Computed values

DFT (r2SCAN) predicts that IrLa on amorphous HfSiO4 (remark: a learned potential made the glass; this method failed a lab check: effective work function on HfO₂) has a gate electrode EWF of 3.63 eV.

r2SCAN+rVV10 predicts that NaCl(100) on CoAl2O4(100) has a shortest nearest-neighbor distance across the interface of 2.13 Å and an interfacial dipole of -2.22 eV.

r2SCAN+rVV10 predicts that P21/m Pt6Si5(001) on Fm-3m NaBr(100) has a shortest nearest-neighbor distance across the interface of 2.65 Å and an interfacial dipole of 1.34 eV.

DFT (r2SCAN) predicts that amorphous SiO2/HfO2 with a mixed-oxide dipole layer (75% Cs, 25% Mg) (remark: a learned potential made the glass) has an extra thickness of 3.33 Å and an E_form per cation w.r.t. crystalline oxide of -1.22 eV.

a dielectric-dependent hybrid with spin–orbit coupling predicts that the Sr0.5Ca0.5SnO3/AgTaO3 heterojunction, coherently strained to (001)-oriented SrTiO3 has a VBO (Sr0.5Ca0.5SnO3 − AgTaO3) of -1.29 eV, a computed band gap E_g of Sr0.5Ca0.5SnO3 of 5.00 eV and a computed band gap E_g of AgTaO3 of 3.28 eV.

r2SCAN+rVV10 gives Ba3Cd2As2F4 in I4/mmm a shear modulus μ of 29 GPa and an elastic modulus of 75 GPa.

DFT (r2SCAN) gives LuB3 in Pmma, #51 a shear modulus μ of 169 GPa and an elastic modulus of 389 GPa.

r2SCAN+rVV10 gives Ti2AlN(0001) on In4Sn3O12(001) (remark: this method failed a lab check: work of separation) an interfacial work of separation of 5.09 J/m2.

r2SCAN+rVV10 gives Mo2C(010) on tetragonal GeO2(110) (remark: this method failed a lab check: work of separation) an interfacial work of separation of 2.04 J/m2.

r2SCAN+rVV10 gives ZnIn2Te4(100) on CuInTe2(001) an interfacial work of separation of 1.26 J/m2, a shortest nearest-neighbor distance across the interface of 2.56 Å and an interfacial dipole of -0.277 eV.

r2SCAN+rVV10 with HSE06 band edges gives Fd-3m Si(100) on R-3m CaCN2(01-12) a VBO (Si − CaCN2) of 2.56 eV and a CBO (Si − CaCN2) of -1.18 eV.

r2SCAN+rVV10 with HSE06 band edges predicts that Fd-3m La2Zr2O7(110) on I4mm BaSrTi2O6(100) [perovskite (110)] has a VBO (La2Zr2O7 − BaSrTi2O6) of 0.0775 eV and a CBO (La2Zr2O7 − BaSrTi2O6) of 2.32 eV.

r2SCAN+rVV10 predicts that LiCl(100) on CuBr(100) has an interfacial work of separation of 0.209 J/m2, a shortest nearest-neighbor distance across the interface of 2.44 Å and an interfacial dipole of -0.491 eV.

r2SCAN+rVV10 gives Si3Ge(210) [diamond structure (310)] on SrS(100) an interfacial work of separation of 0.587 J/m2, a shortest nearest-neighbor distance across the interface of 2.29 Å and an interfacial dipole of 1.72 eV.

r2SCAN+rVV10 gives Na(111) on NiTiO3(0001) (remark: this method failed a lab check: work of separation) an interfacial work of separation of 1.38 J/m2.

r2SCAN+rVV10 predicts that TiAl3(001) on Cr5B3(001) has an interfacial work of separation of 5.43 J/m2, a shortest nearest-neighbor distance across the interface of 2.37 Å and a ΔΦ (TiAl3 relative to Cr5B3) of -1.11 eV.